First-principles data

- silicon-doped ZrO2, monoclinic P21/c polymorph, 6.25% cation-site doping, epitaxially strained to the (111) plane of the polar phase at +3% biaxial strain, in its own lowest-energy orientation, single Zr30Si2O64 SQS: r2SCAN+rVV10 average effective coordination number of Si 5.0, mean bond length around Si 1.780 angstrom, average effective coordination number of Zr 6.5, mean bond length around Zr 2.137 angstrom, average effective coordination number of O 3.1, mean bond length around O 2.093 angstrom
- non-polar orthorhombic (Pbcn) HfO2 with Si on 6.25% of the cation sites, clamped to the polar phase's (001) plane at -3% biaxial strain, in its own lowest orientation, one quasi-random Hf30Si2O64 cell: r2SCAN+rVV10 average effective coordination number of Si 5.8, mean bond length around Si 1.819 angstrom, average effective coordination number of Hf 5.8, mean bond length around Hf 2.074 angstrom, average effective coordination number of O 2.8, mean bond length around O 2.045 angstrom
- polar orthorhombic (Pca21) Hf0.5Zr0.5O2 with Si on 6.25% of the cation sites, epitaxially strained to the (111) plane of the polar phase at -1% biaxial strain, in its own lowest-energy orientation, single Hf15Zr15Si2O64 SQS: r2SCAN+rVV10 average effective coordination number of Si 5.3, mean bond length around Si 1.794 angstrom, average effective coordination number of Hf 6.3, mean bond length around Hf 2.107 angstrom, average effective coordination number of Zr 6.5, mean bond length around Zr 2.129 angstrom